1. V₄SiSb₂(101) surface (I4/mcm, #140), t_film = 6.3 Å: DFT (r2SCAN) E_vac − EF 4.28 eV